DFT results

Task: estimate the HSE06 result for Ag5(HF2)2F8 [C2/m].
Answer: calculated band-gap energy 2.64 eV

Q: What does r²SCAN+U give for Magnéli phase Ti$_6$O$_{11}$?
A: The calculated band-gap energy is 0.63 eV.

Q: What does HSE06 give for Bi2Fe3O7 [P21]?
A: The calculated band-gap energy is 2.16 eV.

Task: estimate the r²SCAN result for AlZnGeN$_3$ [P2$_1$, No. 4].
Answer: calculated band-gap energy 2.94 eV

Q: What does HSE06 give for GaAlTeSe2 [Cc]?
A: The calculated band-gap energy is 1.82 eV.

Task: estimate the HSE06 result for AlAg$_2$IO$_6$ [Fm$\bar{3}$m, No. 225].
Answer: calculated band-gap energy 1.43 eV

Task: estimate the r²SCAN result for ZrMnGeN$_3$ [P$\bar{1}$, No. 2].
Answer: calculated band-gap energy 1.18 eV

Q: What does r²SCAN+rVV10 give for PdMnSb$_6$ [Pn$\bar{3}$, No. 201]?
A: The calculated band-gap energy is 0.00 eV.

Q: What does r²SCAN+rVV10 give for Ti$_2$CO$_2$ [Pnnm, No. 58]?
A: The calculated band-gap energy is 0.00 eV.

Task: estimate the r²SCANh result for Mg2ZnO3 [R3m].
Answer: calculated band-gap energy 3.51 eV

Q: What does r²SCAN+U+rVV10 give for GaCoBiO$_6$ [P321, No. 150]?
A: The calculated band-gap energy is 0.97 eV.

Task: estimate the r²SCAN+rVV10 result for rocksalt tin monophosphide [Fm$\bar{3}$m, No. 225].
Answer: calculated band-gap energy 0.00 eV